DFT results

| compound | symmetry | system | method | remark | indium-115 isotropic HFC constant [MHz] | axial hyperfine parameter b for indium-115 (with A∥ = a + 2b) [MHz] |
|---|---|---|---|---|---|---|
| bixbyite In2O3 | Ia-3 | Ag on In's site, charge -1, spin 1/2, on the In site with 6 O at a mean 2.19 Å, about C2 symmetry, nucleus: In with 6 O at 2.15 to 2.23 Å, 3.34 Å from the atom with the most spin, mean of 2 alike | r2SCAN on HSE06 geometries | the isotropic part lacks core polarization | -52.2 | 0.72 |
| zinc-blende InP | F-43m | O on P's site next to Si on In's site, charge +1, spin 1/2, about Cs symmetry, nucleus: In with 1 O at 2.27 Å and 3 P at 2.55 to 2.65 Å, 4.02 Å from the atom with the most spin | PBEsol on HSE06 geometries | this charge is never the stable one; the isotropic part lacks core polarization | 164 | 12.1 |